DFT results

Be₂Mg₂LiB (R3̄m); DFT-r2SCAN; magnetic moment: 0.0 μ_B/atom
VNi₂Se₄ (C2/m); r2SCAN+rVV10; magnetic moment: 0.0 μ_B/atom
Rb₂Cs₇Te₁₀ (P2/m); r2SCAN+rVV10; magnetic moment: 0.0 μ_B/atom
Cu₅Ir₄Ta (P4/mmm); DFT-PBE; magnetic moment: 0.0 μ_B/atom
TcAg₂Br₆ (Fm3̄m); DFT-r2SCAN; magnetic moment: 0.0 μ_B/atom
LiLuO2 (R-3m); PBE0; magnetic moment: 0.0 μ_B/atom
SnMn (P6₃/mmc); DFT-r2SCAN (remark: the magnetic order is undecided); magnetic moment: 1.6 μ_B/atom
TiSbI₃Br₄ (P6₃mc); r2SCAN+D4; magnetic moment: 0.0 μ_B/atom